Calculated properties

| formula | space group | system | theory | γ_surf [J/m2] |
|---|---|---|---|---|
| KAl2GeAs | Pnma | (001) surface | r²SCAN+rVV10 | 0.47 |
| Zr₄O₅N₂ | P1, #1 | (021) slab | r²SCAN | 1.17 |